Computed values

HISS predicts that Si on In's site near the interface of amorphous Al2O3 on bixbyite In2O3(001) (3.7 Å into the bixbyite In2O3 from interface 1) (remark: one site in one model; shallow levels aren't counted) has a stable defect charge q over the entire band gap of bixbyite-type In<sub>2</sub>O<sub>3</sub> of 1 e.
hybrid DFT (HSE06) gives antisite nitrogen on the oxygen sublattice in Si<sub>2</sub>N<sub>2</sub>O (space group Cmc2<sub>1</sub>) (charge +1, spin 1, about Cs symmetry, nucleus: Si with 1 O at 1.62 Å and 3 N at 1.71 to 1.74 Å, 4.17 Å from the atom with the most spin, mean of 2 alike) (remark: HSE06, which gave the structure, may spread the hole too far) a Voronoi atomic spin population ρ of 0.003 electrons, an integrated p spin density inside the atomic PAW sphere of 0.001 electrons and a d-orbital spin population in the atom's PAW sphere of 0.001 electrons.
DFT (r2SCAN) predicts that an interstitial Cu impurity in carbon-doped silicon oxide (SiCOH) with 2 CH3 per 3 Si (charge state q = 0, arithmetic mean over cells) (remark: not checked against measurements; the glass is a bond-switching model; charge or spin leaves the guest in some cells; a lower path may be missing) has an energy barrier to migrate 10 Å from the most stable site of 1.20 eV.
transition-state theory on rev-vdW-DF2//r2SCAN+rVV10 (no better than guessing on published processes) gives the initial uptake of MoO2Br2 with no inhibitor on bare TiN(100) vs. amorphous Al<sub>2</sub>O<sub>3</sub> (7.2 OH nm⁻²) (p<sub>precursor</sub> = 10 Pa) (remark: this method missed its lab check on sticking probabilities; first steps on ideal surfaces, not a film's selectivity; one patch of a glass that a learned potential made; the slab has a lower form; this approach missed its lab check on selectivity; uptake on TiN(100) may be too high) a log10 of the uptake rate ratio, TiN(100) versus Al<sub>2</sub>O<sub>3</sub>, 250 °C of 0.0, a log10 of the uptake rate ratio, TiN(100) versus Al<sub>2</sub>O<sub>3</sub>, 400 °C of 0.1 and a log10 of the uptake rate ratio, TiN(100) versus Al<sub>2</sub>O<sub>3</sub>, 550 °C of 0.5.
r2SCAN+rVV10 gives an Al atom (bonded to O and 2 C, and to O of the surface) of intact adsorbed AlMe2(OiPr) on (2×2)-O/Ru(0001) (0.25 ML, hcp hollow) (adsorbate coverage of 0.99 per nm²) a r(Al-O) of 1.86 angstrom, a length of the shortest aluminum–carbon bond of 1.96 angstrom, a longest Al–C bond length of 1.97 angstrom, a distance from adsorbate Al to the bonded surface O atom of 1.86 angstrom and a Δz above the uppermost heavy atom of the adsorbate-free surface of 1.7 angstrom.
HSE06-D3(BJ)//r2SCAN+rVV10 gives the reaction O-H* + ZrCp(NMe2)3 → O-Zr(C5H5)(NMe2)2* + HNMe2 (first ligand exchange) on α-cristobalite SiO<sub>2</sub>(101) terminated by 4.9 non-geminal single silanol groups per nm² (surface supercell of 1.63 nm²) (remark: not checked against measurements) an adsorption energy before reaction (negative if bound) of -1.18 eV, an energy change on going from the separated reactants to the separated products of -1.68 eV, an energy of the separated products relative to the separated reactants, at the best site found of -1.93 eV, a pre-desorption reaction energy, from separated reactants to adsorbed products of -1.43 eV and an energy cost of desorbing the gaseous product from the surface of -0.25 eV.
ωB97M-V/SMD//B3LYP-D4 predicts that the aqueous cleavage of the In-O bond of In(OH)2(H2O)-OGa(OH)2(H2O) (a cluster model of an oxide of In, Ga, Zn or Sn, such as IGZO or ITO) by HCl (with 3 extra waters treated explicitly, 1 mol L⁻¹ preassembled etchant, metal first coordinates the incoming group) (remark: this method missed its lab check; includes the metal's uptake of water; the metal may hold too few waters; forms with a further bridge, which can be much lower, were left out) has a ΔE<sub>el</sub>(separated reactants → reactant complex) of -163.6 kJ/mol, an electronic energy of the first saddle point (In–Cl bond formation) measured from the separated reactants of -131.4 kJ/mol, an electronic energy change from separated reactants to the intermediate in which the metal has gained a ligand other than water and the bond is still intact of -182.2 kJ/mol, an electronic energy change from the isolated reactants to transition state 2 (In-O bond dissociation) of -144.2 kJ/mol and an electronic energy ΔE of the product complex referenced to the free reactants of -148.8 kJ/mol.
transition-state theory on rev-vdW-DF2//r2SCAN+rVV10 predicts that H2O adsorbed on a full inhibitor layer of chlorotrimethylsilane (bound by SiMe3Cl → SiC3H9* + Cl*; 2.0 per nm²) on clean W(110) (cell footprint 1.48 nm², gas pressure set to 10 Pa) (remark: r2SCAN+rVV10 missed its lab check on layers' densities and losses; includes a rearrangement of the surface) has a base-10 logarithm of the equilibrium fractional coverage of the intact adsorbate at 250 °C, without reactions of -7.3.
hybrid DFT (HSE06) gives Si-for-Se substitution in a freestanding 2H-phase MoSe<sub>2</sub> monolayer (remark: not checked against measurements) a formation energy when neutral (from diamond-structure Si and solid Se) of 2.88 eV.
DD-PBE0 gives oxygen interstitial (O_i) in a-In-Ga-Zn-O with In:Ga:Zn = 1:1:2 (site relaxing to an O–O peroxide dimer in the 0 charge state, with neighbors Zn at 2.01 Å and In at 2.17 Å on one end, Zn at 1.97 Å and In at 2.29 Å on the other) (remark: a learned potential made the glass; not checked against measurements, and a related check on crystals missed; a single hole may be bound too weakly; one site in one model; includes a lasting rearrangement of the glass) a charge-state transition level (0/-) under the CBM of 0.98 eV, a charge-state transition level (-/2-) under the CBM of 1.67 eV, a charge-state transition level (0/-) referenced to the VBM of 2.52 eV and a charge-state transition level (-/2-) referenced to the VBM of 1.83 eV.
DFT (r2SCAN) gives an O atom (bonded to 1 In, 1 Ga and 2 Zn at 1.93 to 2.28 Å) in a-InGaZnO<sub>4</sub> (defect-free quenched configuration #1) (remark: such values missed their lab check; a learned potential made the glass) a ¹⁷O quadrupole coupling constant (C_Q) of -1.69 MHz and an EFG asymmetry parameter η of 0.12.
DD-PBE0 predicts that F on O's site in amorphous In-Ga-Zn oxide (In:Ga:Zn = 4:1:1) (at an O site originally bonded to Ga at 1.98 Å, In at 2.11 Å, In at 2.23 Å, In at 2.43 Å) (remark: a learned potential made the glass; not checked against measurements; one site in one model; includes a lasting rearrangement of the glass) has a charge-state transition level (+/-) under the CBM of -0.57 eV.
ωB97M-V//ωB97X-D3(BJ) predicts that gaseous CF3COF (name: trifluoroacetyl fluoride) has a C 2p character of the excess-electron orbital in the relaxed anion of 40 %, an O 2p character of the excess-electron orbital in the relaxed anion of 32 %, a F 2p character of the excess-electron orbital in the relaxed anion of 10 %, a C 2s character of the excess-electron orbital in the relaxed anion of 9 %, a contribution from outside the free atoms' occupied shells to the extra electron's orbital in the optimised anion of 8 % and a root-mean-square radius of the excess electron's orbital at the optimized anion geometry of 1.5 angstrom.
DFT (r2SCAN) predicts that Nb<sub>3</sub>Be<sub>2</sub> (space group P4/mbm) (remark: not checked against measurements) has a square of the intraband plasma energy along the a axis of 16.3 eV² and a square of the intraband plasma energy along the c axis of 27.5 eV².
ωB97X-D3(BJ) gives the transition state of the gas-phase oxidative addition Rh(Me-amd)(CO)2 + NH3 → RhH(Me-amd)(NH2)(CO)2 (singlet path; Me-amd: N,N'-dimethylacetamidinate) a d(N–H) of the breaking bond of 1.54 angstrom, a Mayer bond index of the breaking N···H bond of 0.25, a forming Rh–N bond length of 2.05 angstrom, a MBO(Rh···N) for the bond being formed of 0.69, a forming Rh–H bond length of 1.56 angstrom and a MBO(Rh···H) for the bond being formed of 0.69.
hybrid DFT (HSE06) predicts that P42/nmc-phase HfO<sub>2</sub> whose cation sites are 3.12% V and whose anion sites are 1.56% N (fully relaxed Hf<sub>31</sub>VO<sub>63</sub>N supercell, one special quasi-random structure) (remark: not checked against measurements; the tetragonal cell is distorted, and is tetragonal only on average) has a smallest of the three pseudocubic lattice parameters of 5.061 angstrom, an intermediate pseudo-cubic cell parameter of 5.085 angstrom and a longest edge of the pseudocubic cell of 5.214 angstrom.
HSE06 on r2SCAN+rVV10 geometries gives a free-standing (001) film of 6 cation layers cut from monoclinic (P21/c) HfO2 (at +1.5% biaxial strain, bare) (remark: not checked against measurements; the k-mesh can miss a band edge) an electron affinity E<sub>vac</sub> − E<sub>C</sub> (bulk E<sub>C</sub>, avg. of both faces) of 2.75 eV.
r2SCAN+rVV10 predicts that a surface Cu atom (bonded to 9 Cu, and to Br of the adsorbate; level with the adsorbate-free surface's top heavy atom; one of 4 alike) beside intact adsorbed HfBr4 on clean Cu(111) (adsorbate coverage of 1.14 per nm²) has a minimum bond distance r<sub>min</sub>(Cu–Cu) of 2.51 angstrom, a longest Cu–Cu bond of 2.54 angstrom and a surface–adsorbate Cu–Br bond length of 2.85 angstrom.
rev-vdW-DF2 with HSE06 band edges predicts that Co on Al's site in AlSb (space group F-43m) (with the pure elements as reservoirs) (remark: not checked against measurements) has a defect formation enthalpy with the Fermi energy at midgap of 1.75 eV and a q minimizing the formation energy E<sub>f</sub>(q) at E<sub>F</sub> = E<sub>g</sub>/2 above the VBM of -1 e.
DFT (PBEsol) predicts that diffusion of the interstitial O along the (211) twin boundary in θ-CuAl2 (remark: not checked against measurements) has a migration energy barrier in the [01-1] direction of 1.54 eV, a migration energy in the plane, orthogonal to [01-1] of 1.54 eV, a lowest-direction migration energy relative to bulk of 0.36 eV and a migration barrier in the easiest direction minus the bulk's, plus the segregation energy of -0.05 eV.
HSE06 on r2SCAN geometries predicts that an O atom (bonded to 3 In and 1 Ga; to 3 In without the defect; 3.15 Å from the defect) at interstitial H (charge -1; as a hydroxyl; nearest metals Ga at 2.4 Å, In at 2.6 Å, In at 2.7 Å, In at 3.2 Å and In at 3.2 Å) in non-crystalline In–Ga–Zn oxide with [In]:[Ga]:[Zn] = 2:2:1 (remark: such values missed their lab check; a learned potential made the glass; metals trap two of the electrons, and in HSE06 such forms are almost never as stable as charge +1; includes a lasting rearrangement of the glass) has a ¹⁷O quadrupole coupling constant (C_Q) of -1.45 MHz.
r2SCAN+rVV10 predicts that a 3-layer-thick MoS<sub>2</sub> nanosheet in AbA/BcB/CaC registry (stacking read from the bottom up, capitals denote anions, electrostatically doped in a symmetric double-gate geometry, carrier temperature 300 K, ions clamped) (remark: not checked against measurements) has a fraction of carriers in layer 1 from the bottom at a hole density of 3×10¹³ cm⁻² of 0.20, a fraction of carriers in layer 2 from the bottom at a hole density of 3×10¹³ cm⁻² of 0.51, a fraction of carriers in layer 3 from the bottom at a hole density of 3×10¹³ cm⁻² of 0.30, a fraction of carriers in layer 1 from the bottom at a hole density of 1×10¹³ cm⁻² of 0.17, a fraction of carriers in layer 2 from the bottom at a hole density of 1×10¹³ cm⁻² of 0.55 and a fraction of carriers in layer 3 from the bottom at a hole density of 1×10¹³ cm⁻² of 0.28.
r2SCAN on r2SCAN+rVV10 geometries predicts that the reaction B-N + H2 → B-H + H-N of one molecule with one B-N bond in amorphous sp²-bonded BN (at one 1.46 Å bond picked as typical, with the attacked B bonded to 3 N, and the leaving N to 3 B at angles of 119° and 129° to the bond) (remark: the same calculation in r2SCAN+rVV10 missed its lab check on reaction energies; the glass is a bond-switching model; the attacked bond doesn't fully break) has an energy of the product minus that of the free molecule plus the empty glass of 0.88 eV.
a collision-limit estimate on r2SCAN-D4//PBE0-D3(BJ) predicts that the gas-phase reaction InBr3(PMe3) → InBr3 + PMe3 (remark: not checked against measurements) has a log10 k<sub>∞</sub> (s⁻¹), upper bound, 200 °C of 2.7, a log10 k<sub>∞</sub> (s⁻¹), upper bound, 300 °C of 5.4 and a log10 k<sub>∞</sub> (s⁻¹), upper bound, 400 °C of 7.3.
HSE06 on r2SCAN geometries predicts that a Zn atom (bonded to 4 O; 3.25 Å from the defect) at interstitial H (charge -1; as H on metal; nearest metals Ga at 1.6 Å, Ga at 2.1 Å, Ga at 3.0 Å, Ga at 3.1 Å and Zn at 3.3 Å) in amorphous Ga-Zn-O with Ga:Zn = 5:1 (remark: such values missed their lab check; a learned potential made the glass; usually not the lowest form at this charge; includes a lasting rearrangement of the glass) has a QCC C_Q for Zn-67 of -30.3 MHz.
optB88-vdW//rev-vdW-DF2 gives the surface reaction HF* + O* → OH* + F* on the Co(0001) surface (remark: not checked against measurements) a Δ<sub>r</sub>E for separately adsorbed species of -0.62 eV.
DFT-LDA predicts that Sc-doped polar orthorhombic ZrO<sub>2</sub> (Pca2₁) with Sc on 6.25% of cation sites and charge-compensating vacancies on 1.56% of O sites ((001) thin film, in-plane biaxial strain -1%, one Zr<sub>30</sub>Sc<sub>2</sub>O<sub>63</sub> quasirandom supercell, homogeneous ferroelectric switching along the polar/spacer layer-exchange path) (remark: not checked against measurements) has an energy barrier for polarization reversal of 32.6 meV per formula unit, an energy difference between the reversed and initial states at fixed dopant positions of 16.2 meV per formula unit and a P<sub>sp</sub> (half the switching charge along c) of 53.8 μC cm⁻².
HISS gives a Si dangling bond (backed by two Si and one Ge, a model of the Pb1 centre) with added OH near the interface of SiO<sub>2</sub>/Si<sub>0.75</sub>Ge<sub>0.25</sub>(001) interface with the Si<sub>0.75</sub>Ge<sub>0.25</sub> strained to Si (1.0 Å from interface 1 on the Si<sub>0.75</sub>Ge<sub>0.25</sub> side) (remark: one site in one model; the site was built around H, so may be tight; a lower structure may be missing; not checked against measurements) a binding energy of OH at the defect relative to a free OH radical (positive if bound), same charge 0 before and after of 4.27 eV, a binding energy (positive if bound) relative to a free OH radical (Fermi level at the VBM of Si0.75Ge0.25) of 4.27 eV, a binding energy (positive if bound) relative to a free OH radical (Fermi level at mid-gap of Si0.75Ge0.25) of 4.27 eV and a binding energy (positive if bound) relative to a free OH radical (Fermi level at the CBM of Si0.75Ge0.25) of 4.20 eV.
ωB97M(2) with measured sublimation enthalpies and rev-vdW-DF2's formation energy of the solid gives the reaction Ti(N(CH3)2)3Cp(g) + 3 Al(CH3)3(g) → Al3Ti(s) + 3 CH3NCH2(g) + 7 C2H4(g) + 7/2 H2(g) (remark: the same calculation in ωB97M-V missed its lab check) a ΔH<sub>r</sub> at 298 K of 8.47 eV.
transition-state theory on optB88-vdW//r2SCAN+rVV10 gives the reaction Si-H* + SnCl4 → Si-SnCl3* + HCl on Si(110) covered by a monolayer of hydrogen (one atom bound to each uppermost Si) (cell footprint 1.25 nm², gas pressure set to 10 Pa) (remark: r2SCAN+rVV10 missed its lab check on sticking probabilities; with estimated vibrations) a log10 of the rate constant from the adsorbed state in s⁻¹ at 250 °C of -4.4.
PBEsol + non-self-consistent spin-orbit coupling on rescaled r2SCAN geometries predicts that a freestanding nanowire (growth direction [110], diameter 0.78 nm) of Ag (space group Fm-3m) (temperature 300 K, axial current flow, 8 atoms in the 1D unit cell) (remark: not checked against measurements) has a ballistic Landauer conductance at μ − E<sub>F</sub> = -0.2 eV of 5.98 G₀, a ballistic Landauer conductance at μ − E<sub>F</sub> = -0.1 eV of 5.99 G₀, a ballistic Landauer conductance at μ − E<sub>F</sub> = +0.1 eV of 5.69 G₀ and a ballistic Landauer conductance at μ − E<sub>F</sub> = +0.2 eV of 5.08 G₀.
DFT (r2SCAN) gives an O atom (neighbours In at 2.10 Å (which has 5 O), In at 2.11 Å (6 O), In at 2.13 Å (5 O); 2.68 Å from the defect) at interstitial H (charge -1; as H on metal; nearest metals In at 1.8 Å, In at 2.0 Å, In at 2.5 Å, In at 3.3 Å and In at 3.7 Å) in a-In<sub>2</sub>O<sub>3</sub> (remark: not checked against measurements; a learned potential made the glass; usually not the lowest form at this charge; without the cell's charged background, about 0.2 eV higher per unit of positive charge; with the core hole its sign may differ) an initial-state O 1s core-level binding energy shift relative to the O average in the defect-free film of -0.51 eV and an initial-state O 1s core-level binding energy shift relative to the same atom in the defect-free structure of -0.76 eV.